Calculated properties

## WSi2 in I4/mmm, W-Si divacancy
PBEsol + transition-state theory with r²SCAN vibrations results
remark: the same calculation in r2SCAN missed its lab check on diffusion in compounds; a lower path may exist
log10 of the defect's own diffusion coefficient in cm²/s at 300 °C (in the basal plane): -35.1